Formula	Space group	Functional	Result
CsRb2CuCl5	I422	r2SCAN+U+rVV10	spontaneous magnetization 0.042 T
CsPaGeO5	C2/c	r2SCAN shifted to the HSE06 gap + SOC	long-wavelength refractive index 1.82; high-frequency dielectric constant 3.32; refractive index at 589 nm 1.85; optical birefringence (λ → ∞) 0.048; birefringence at 589 nm 0.050; V-number 40
C12H14N2O4S	Pc	r2SCAN+rVV10	E_hull 179 meV atom⁻¹; cohesive energy 4.83 eV atom⁻¹; calculated density 1.51 g/cm^3
Tl4Ca3F10	I4/mmm	r2SCAN shifted to the HSE06 gap	lowest photon energy with direct absorption coefficient α_dir ≥ 1 μm⁻¹ 5.27 eV; theoretical energy difference ΔE (absorption onset minus band gap) 0.01 eV; lowest photon energy with direct absorption coefficient α_dir ≥ 10 μm⁻¹ 5.39 eV; direct absorption coefficient at 589 nm 0.00 per μm; limiting efficiency of a 0.5-micrometre-thick solar cell based on the direct absorption spectrum 0.0 %
SrAu2Sn2	P4/nmm	r2SCAN	imaginary dielectric function ε_2 (interband only) at 0.5 eV 73; imaginary dielectric function ε_2 (interband only) at 0.75 eV 32; imaginary dielectric function ε_2 (interband only) at 1 eV 20; imaginary dielectric function ε_2 (interband only) at 1.25 eV 24; imaginary dielectric function ε_2 (interband only) at 1.5 eV 16; imaginary dielectric function ε_2 (interband only) at 2 eV 14
MgSc2TaN4	P2/m	r2SCAN	plasma frequency 4.77 eV; v_F,rms 7.87 ×10⁵ m/s; figure of merit ρ_0λ 17.5 ×10⁻¹⁶ Ω m²; minimum plasma frequency 4.28 eV; plasma frequency along the direction where it is highest 5.45 eV; resistivity–mean free path product along the best axis 13.9 ×10⁻¹⁶ Ω m²
LaAu11Al	C2/m	r2SCAN	theoretical band gap including spin-orbit coupling 0.00 eV
Y3Ag2Ga9	Immm	r2SCAN	imaginary dielectric function ε_2 (interband only) at 3 eV 19; imaginary dielectric function ε_2 (interband only) at 5 eV 6.8
Ca2Ni4InAs3	P-4m2	r2SCAN	density of states at the Fermi level 0.61 per eV per atom
Ni4Pt3	I4/mmm	r2SCAN	3d orbital population per Ni atom (occupied states) 8.7; occupied Ni 3d band center relative to the Fermi level -2.08 eV; 5d orbital population per Pt atom (occupied states) 9.0; occupied Pt 5d band center relative to the Fermi level -3.54 eV
PtRh5Te8	F-43m	r2SCAN	shear modulus G 22.7 GPa; Young's modulus 63.3 GPa; negative ratio of transverse to axial strain 0.40; calculated density 8.61 g/cm^3; K 103 GPa; universal anisotropy 0.68
WFe5Al4	P4/mmm	r2SCAN	mean Bader charge on tungsten atoms 0.13 e; mean Bader charge on iron atoms -1.22 e; mean Bader charge on aluminum atoms 1.49 e